Computed values

Crystal  Symmetry  Case  Method  Volume [Å³/atom]
ZnBiF₆  R-3  -2.4% axial strain in the [0001] direction  PBE  17
CoCu₃  I4/mmm  -  PET-OMat-S (machine-learned potential)  12
Mn₆AlBSb  P-6  -  PBEsol  12
HfSnO4  P4/nbm  -  PET-OMAD-S (machine-learned potential)  11